Q: What does HSE06 give for a (100)-oriented Zr2ZnN surface (Cmcm) (6.5 Å thick film) (remark: doubtful: it includes the strain energy of another functional's geometry)?
A: The surface formation energy is 2.15 J/m^2.

Q: What does PBEsol give for the (010) surface of ZrTa2C3 (C2/c) (9.6 Å film)?
A: The surface formation energy is 3.42 J/m^2.

Task: estimate the PBEsol+D3(BJ) result for the (010) surface of KTlO (C2/m) (5.4 Å film) (remark: doubtful: it includes the strain energy of another functional's geometry).
Answer: surface formation energy 0.65 J/m^2

Task: estimate the HSE12 result for a (10-10)-oriented Ca3Mg3In2Ga surface (P-62m) (20.6 Å thick film) (remark: doubtful: it includes the strain energy of another functional's geometry).
Answer: surface formation energy 0.87 J/m^2

Task: estimate the PBEsol result for the (10-10) surface of MnCoGe (P63/mmc) (3.5 Å film).
Answer: surface formation energy 2.10 J/m^2

Task: estimate the vdW-DF-cx result for a (100)-oriented Ti5Si surface (Cmmm) (3.9 Å thick film) (remark: doubtful: it includes the strain energy of another functional's geometry).
Answer: surface formation energy 2.10 J/m^2

Q: What does PET-OMat-S (machine-learned potential) give for a (100)-oriented Hg2ZnS3 surface (Cmc2_1) (12.1 Å thick film)?
A: The surface formation energy is 0.16 J/m^2.

Task: estimate the PBEsol result for the (100) surface of BaNi2Ga2 (I4/mmm) (4.2 Å film).
Answer: surface formation energy 0.87 J/m^2

Q: What does r²SCAN give for a (100)-oriented Pd3Se2 surface (Cmcm) (5.4 Å thick film)?
A: The surface formation energy is 0.60 J/m^2.

Q: What does HSE06 give for a (001)-oriented Ca3MgIn surface (Cmcm) (10.9 Å thick film) (remark: doubtful: it includes the strain energy of another functional's geometry)?
A: The surface formation energy is 0.60 J/m^2.

Task: estimate the BLYP result for a (110)-oriented MnFe2Ni3 surface (Amm2) (4.9 Å thick film) (remark: doubtful: it includes the strain energy of another functional's geometry).
Answer: surface formation energy 1.93 J/m^2

Task: estimate the PBEsol result for a (101)-oriented Zr5Al3 surface (I4/mcm) (7.2 Å thick film).
Answer: surface formation energy 1.84 J/m^2

Q: What does r²SCAN give for the (100) surface of AgInSn3 (C2/m) (9.2 Å film)?
A: The surface formation energy is 0.38 J/m^2.

Task: estimate the HSE06 result for a (010)-oriented NiPS surface (P2_1/c) (5.5 Å thick film) (remark: doubtful: it includes the strain energy of another functional's geometry).
Answer: surface formation energy 0.53 J/m^2

Task: estimate the PBEsol result for a (010)-oriented BaAuSbSe3 surface (P2_1/m) (8.1 Å thick film).
Answer: surface formation energy 0.20 J/m^2

Task: estimate the LDA result for a (100)-oriented WVO4 surface (P-42_1m) (9.4 Å thick film) (remark: doubtful: it includes the strain energy of another functional's geometry).
Answer: surface formation energy 1.60 J/m^2